At the r²SCAN ΔSCF level, C on the N site paired with Y on the Al site in wurtzite AlN (charge +3, atom: Y with 4 N at 2.15 to 2.95 Å and 1 C at 2.42 Å, part of the defect) (remark: such values missed their lab check, which had only other elements) shows a final-state screening term in ΔEB(Y 3d) relative to Y_Al(q = 0) of -0.16 eV.